Calculated properties

crystal; space group; theory; energy width ΔE of the hyperbolic window [eV]; mean interband ε″ (800–2500 nm)
Zr₂FeRh; P4/mmm; DFT (r2SCAN); 0.00; 35
Hf₂TiAl; P4/mmm; DFT (r2SCAN); 0.00; 50
Y₂Pt₃CuGa₄; P4̄m2; DFT (r2SCAN); 0.00; 46
MnPd₂Ag; I4/mmm; DFT (r2SCAN); 0.00; 21
Ca₃Mg₂Al₇; R3̄m; DFT (r2SCAN); 0.00; 47
Sn₂Se₂S; Immm; r2SCAN+rVV10; 0.51; 9.0
Mg₃RhCu₂; P4/mmm; DFT (r2SCAN); 0.00; 42
CaCu₅In; I4̄m2; DFT (r2SCAN); 0.00; 46
PtSc₆Se₃S₂; C2/m; DFT (r2SCAN); 0.00; 27
In₂Ga₉Sn; P4/mmm; DFT (r2SCAN); 0.00; 50
LaPd₃Ga₂; P6/mmm; DFT (r2SCAN); 0.00; 26
ScMgZn₆; Amm2; DFT (r2SCAN); 0.00; 56